First-principles data

formula	space group	case	theory	result
cubic NpPd3	-	Zn-for-Pd substitution (Zn_Pd), 1 out of 24	hybrid DFT (HSE06)	near-Fermi-level density of states (DOS, window half-width ≈ 0.4 eV) 0.206 states/eV per atom; total spin magnetic moment of the cell 0.000 μB; maximum site-projected spin moment 3.648 μB
Sc3Rh2Al	P4/mmm	neutral Rh vacancy, 24-atom cell	DFT (r2SCAN)	near-Fermi-level density of states (DOS, window half-width ≈ 0.4 eV) 0.549 states/eV per atom
ScMoB2	Amm2	neutral Sc-on-Mo antisite (Sc_Mo), simulation box of 28 atoms	vdW-DF3-opt1	near-Fermi-level density of states (DOS, window half-width ≈ 0.4 eV) 0.432 states/eV per atom
Nb3Ru4Ga	R-3m	neutral Nb-site vacancy (V_Nb) (14-fold site), simulation box of 32 atoms	BLYP	near-Fermi-level density of states (DOS, window half-width ≈ 0.4 eV) 0.651 states/eV per atom